First-principles data

HISS gives Pd3Cd (space group Pm-3m) (remark: without LO-TO splitting) a highest-frequency Γ mode without LO–TO splitting of 198 cm⁻¹.

r2SCAN+rVV10 predicts that AgAlSnTe4 (space group I-4) has a cell volume per atom of 33.0 Å3/atom.